Calculated properties

formula, space group, case, theory, result, lab value
rhombohedral Cs2RbMg3H9, R-3m, -3% [11-20] uniaxial strain, LC-ωPBE, volume 15.7 Å³/atom, -
hcp Hf, P63/mmc, "(10-10) biaxial strain, ε = +1%", DFT-PBEsol, lowest optical phonon at the zone centre (negative if imaginary) 77.14 cm⁻¹; electron-phonon coupling constant λ 0.423; electrons' mean free path at 300 K 4.829 nm, unstrained Hf (P63/mmc): electron–phonon coupling constant = 0.34 (by McMillan's formula)